Task: estimate the r2SCAN+rVV10 result for Na(110) bonded to zinc blende-structured BN(110).
Answer: interfacial spacing d 2.30 Å

Task: estimate the r2SCAN+rVV10 result for Al(111) bonded to BaF2(110).
Answer: interfacial spacing d 2.18 Å

Q: What does r2SCAN+rVV10 give for Cu(111) bonded to ZnTiO3(10−14)?
A: The interfacial spacing d is 1.48 Å.

Task: estimate the r2SCAN+rVV10 result for Ni(001) on La-ended La2SiO5(010) (X1 oxyorthosilicate structure).
Answer: interfacial spacing d 1.69 Å

Task: estimate the r2SCAN+rVV10 result for Mo(110) bonded to TiO2-terminated SrTiO3(001).
Answer: interfacial spacing d 1.87 Å

Q: What does r2SCAN+rVV10 give for Ni(111) on Pb-ended PbTiO3(100) (tetragonal perovskite structure)?
A: The interfacial spacing d is 2.23 Å.

Task: estimate the r2SCAN+rVV10 result for Os(0001) bonded to MgCO3(10−14).
Answer: interfacial spacing d 2.28 Å

Q: What does r2SCAN+rVV10 give for Ir(111) on Mg-ended KMgF3(001) (cubic perovskite structure)?
A: The interfacial spacing d is 2.71 Å.

Q: What does r2SCAN+rVV10 give for CuPd(110) bonded to bixbyite-structured In2O3(110)?
A: The interfacial spacing d is 1.94 Å.

Task: estimate the r2SCAN+rVV10 result for Be(0001) bonded to C54-structured TiSi2(001).
Answer: interfacial spacing d 1.94 Å

Task: estimate the r2SCAN+rVV10 result for Rh(111) bonded to V-terminated SrVO3(001).
Answer: interfacial spacing d 2.07 Å

Task: estimate the r2SCAN+rVV10 result for Cu(001) on C(001) (diamond structure).
Answer: interfacial spacing d 1.76 Å

Task: estimate the r2SCAN+rVV10 result for Ir(001) bonded to ZnO(11−20).
Answer: interfacial spacing d 1.97 Å

Task: estimate the r2SCAN+rVV10 result for V(110) bonded to HfC(110).
Answer: interfacial spacing d 1.48 Å

Task: estimate the r2SCAN+rVV10 result for Sb(0001) bonded to AlF3(01−12).
Answer: interfacial spacing d 2.41 Å

Q: What does r2SCAN+rVV10 give for Ag(111) bonded to Zr-terminated CaZrO3(010)?
A: The interfacial spacing d is 2.35 Å.

Q: What does r2SCAN+rVV10 give for Ni(001) bonded to Mg-terminated KMgF3(001)?
A: The interfacial spacing d is 2.31 Å.

Q: What does r2SCAN+rVV10 give for Pt3Sn(111) bonded to AlF3(01−12)?
A: The interfacial spacing d is 2.41 Å.

Q: What does r2SCAN+rVV10 give for Sn(100) on MgTiO3(0001) (ilmenite structure)?
A: The interfacial spacing d is 2.48 Å.

Q: What does r2SCAN+rVV10 give for Ir(111) on PbWO4(101) (scheelite structure)?
A: The interfacial spacing d is 2.22 Å.

Q: What does r2SCAN+rVV10 give for Sr(111) on TaN(001) (rock salt structure)?
A: The interfacial spacing d is 2.62 Å.

Q: What does r2SCAN+rVV10 give for Ni(111) bonded to BaO(110)?
A: The interfacial spacing d is 1.45 Å.

Q: What does r2SCAN+rVV10 give for Sn(100) bonded to MgWO4(−111)?
A: The interfacial spacing d is 2.32 Å.

Task: estimate the r2SCAN+rVV10 result for Rh(111) on Ta2O5(100) (B-type pentoxide structure).
Answer: interfacial spacing d 2.00 Å